Calculated properties

At the HSE06 hybrid DFT level, In3Pd2 (P-3m1, #164) (-2.4% biaxial (0001) strain at constant perpendicular cell length) (remark: doubtful: the k-mesh, or the interpolation on it, may be too coarse) shows an elastic strain energy of 16.84 meV atom⁻¹ and an average in-plane normal stress (+ tensile, − compressive) of -6.079 GPa. According to AM05, CdLiNaO2 (P3m1, #156) (-1.5% (11-20) biaxial strain) has an elastic strain energy of 2.140 meV atom⁻¹ and an average in-plane normal stress (+ tensile, − compressive) of -1.867 GPa. At the GAM level, ordered In0.25Ga0.75P0.25Sb0.75 (P3m1, #156) (+2% uniaxial strain parallel to [0001]) shows an elastic strain energy of 3.139 meV atom⁻¹ and a stress along the uniaxial loading direction (positive for tension) of 1.750 GPa. At the r2SCAN meta-GGA level, NaBO2 (Cmc21) (-1.5% uniaxial strain along [010]) shows an elastic strain energy of 0.493 meV atom⁻¹ and a stress along the uniaxial loading direction (positive for tension) of -0.783 GPa. According to MACE-MPA-0 (machine-learned potential), BaSi2 (P6/mmm, #191) (+1% strain along the [11-20] axis, no transverse cell relaxation) has an elastic strain energy of 0.550 meV atom⁻¹ and a stress along the uniaxial loading direction (positive for tension) of 0.668 GPa. According to rVV10, YClBr2 (C2/m) (+2.25% biaxial strain in the (001) plane) has an elastic strain energy of 3.524 meV atom⁻¹ and an average in-plane normal stress (+ tensile, − compressive) of 0.781 GPa. According to MACE-MPA-0 (machine-learned potential), K2HOCl (P21/m) (+1% uniaxial strain along [001]) has an elastic strain energy of 0.190 meV atom⁻¹ and a stress along the uniaxial loading direction (positive for tension) of 0.275 GPa. According to rVV10, CdI2-type HfSe2 (-1.2% (0001) biaxial strain) has an elastic strain energy of 3.109 meV atom⁻¹ and an average in-plane normal stress (+ tensile, − compressive) of -1.642 GPa. At the rev-vdW-DF2 level, ZrSe2 (R-3m) (-1.5% biaxial strain in the (0001) plane) shows an elastic strain energy of 4.839 meV atom⁻¹ and an average in-plane normal stress (+ tensile, − compressive) of -1.859 GPa. At the rVV10 level, 3R-WS2 (R3m) (+3.6% shear strain between [11-20] and [1-100]) shows an elastic strain energy of 6.505 meV atom⁻¹ and a shear stress component of 3.113 GPa. According to r2SCAN meta-GGA, BaTiO3 (Amm2) (+1.5% shear strain between [001] and [010]) has an elastic strain energy of 0.171 meV atom⁻¹ and a shear stress component of 0.280 GPa. According to SevenNet-l3i5 (machine-learned potential), Zr2N2O (I4/mmm, #139) (+0.8% (001) biaxial strain) has an elastic strain energy of 1.126 meV atom⁻¹ and an average in-plane normal stress (+ tensile, − compressive) of 1.233 GPa. At the r2SCAN meta-GGA level, stannite SnHgCu2Te4 (sheared by +1.5% between the [110] and [001] axes) shows an elastic strain energy of 0.596 meV atom⁻¹ and a shear stress component of 0.418 GPa. At the PBEsol+D3 level, AlGa2BN4 (P-42m, #111) (+0.75% (001) biaxial strain) shows an elastic strain energy of 1.006 meV atom⁻¹ and an average in-plane normal stress (+ tensile, − compressive) of 2.529 GPa. At the EAM (force field) level, Ag4Au3 (Immm, #71) (+3.6% uniaxial strain parallel to [010]) shows an elastic strain energy of 3.482 meV atom⁻¹ and a stress along the uniaxial loading direction (positive for tension) of 1.881 GPa. At the rVV10 level, InSbS3 (C2/m) (+0.5% biaxial strain in the (100) plane) shows an elastic strain energy of 0.364 meV atom⁻¹ and an average in-plane normal stress (+ tensile, − compressive) of 0.458 GPa.